[LDA] Mg14 Sc1 Y1 in P4/mmm, neutral point defect Oᵢ, cell size N_atoms = 64: N(E) within ~0.4 eV of EF = 0.463 states/eV per atom
[HSE06] Al3 Ru1 Ta2 in P6₃/mmc, (10-10) slab, film thickness 13.3 Å: N(E) within ~0.2 eV of EF = 0.463 states/eV per atom
[optB88-vdW] Ba2 Li2 S5 Zr1 in C2/m, (010) slab, film thickness 6.0 Å: electron affinity (EA) = 4.15 eV
[HSE06] Eu1 In4 in C2/m, (100) slab, film thickness 11.1 Å (remark: doubtful: it includes the strain energy of another functional's geometry): γ_surf = 0.62 J m-2
[r2SCAN+rVV10] Sc5 Si3 in I4/mcm, (101) slab, film thickness 4.8 Å: vacuum work function = 3.42 eV
[r²SCAN] C2 In1 P1 Ti4 in P-6m2, point defect Sc_Ti (site 2 of 2), substitution level 1/16: N(E) within ~0.4 eV of EF = 0.467 states/eV per atom
[TASK] TlCdSbCl6 in P312, (11-20) surface, 6.8 Å film: theoretical Eg (direct) = 4.691 eV
[HSE06] Sc4 Zn1 Zr1 in P4/mmm, (110) slab, film thickness 6.8 Å: vacuum work function = 3.17 eV
[r2SCAN+D3(BJ)] Ba1 Cu2 P2 in P4/nmm, (100) slab, film thickness 6.3 Å: vacuum work function = 3.71 eV
[LDA] majindeite (Mg₂Mo₃O₈) (remark: doubtful: it includes the strain energy of another functional's geometry): ΔHf = -2.59 eV/atom
[HSE06+D3] ordered Hf₀.₈Zr₀.₂Se₂ in C2/m, two-dimensional crystal, layer count 1: theoretical band gap Eg = 1.27 eV
[PBEsol] Bi1 Pd6 Zr1 in P4/mmm, point defect Cd_Bi, substitution level 1/4: N(E) within ~0.4 eV of EF = 0.313 states/eV per atom